* a-InZnO (In:Zn = 1:2), Zn atom (bonded to 4 O; 3.99 Å from the defect) at interstitial H (charge -1; as H on metal; nearest metals Zn at 1.6 Å, In at 1.8 Å, Zn at 2.3 Å, Zn at 3.3 Å and In at 3.4 Å): DFT (r2SCAN) (remark: such values missed their lab check; a learned potential made the glass; usually not the lowest form at this charge) nuclear quadrupole coupling constant C_Q of ⁶⁷Zn 21.8 MHz, quadrupolar asymmetry parameter η$_Q$ 0.79
* amorphous Ga-Zn oxide (Ga:Zn = 1:5), Zn atom (neighbours O at 1.93, 1.95 and 1.97 Å; H at 1.69 Å; nearest metal Zn at 2.63 Å; 1.69 Å from the defect) at interstitial H (charge -1; as H on metal; nearest metals Zn at 1.7 Å, Zn at 2.0 Å, Zn at 2.4 Å, Zn at 2.5 Å and Zn at 2.9 Å): DFT (r2SCAN) (remark: such values missed their lab check; a learned potential made the glass; usually not the lowest form at this charge) nuclear quadrupole coupling constant C_Q of ⁶⁷Zn -6.0 MHz, quadrupolar asymmetry parameter η$_Q$ 0.84